formula, symmetry, method, enthalpy of formation [eV/atom]
Hg₂In₂ClF, No. 26, r2SCAN+rVV10, -0.93
Mg4InGa2, R-3m, r²SCAN, -0.08
ZrTi₂Ni₄As₄, No. 6, r²SCAN, -0.78
Sr₂InGe, No. 38, r²SCAN, -0.65
Zr6MnIn2, P-62m, r²SCAN, -0.23
K₂FeNpO₆, No. 225, r2SCAN+U, -2.23
SeF, P1, r2SCAN+rVV10, -1.09
Fe₄CoSiB₂, No. 140, r²SCAN, -0.22
CaBi₂PtO₆, No. 146, r²SCAN, -1.48
C₁₁H₈FN₃O, No. 7, r2SCAN+rVV10, -0.15
Eu₃(BH₄)₃(BO₃), No. 36, r²SCAN, -1.08
Rh2InP, Pmmn, r²SCAN, -0.73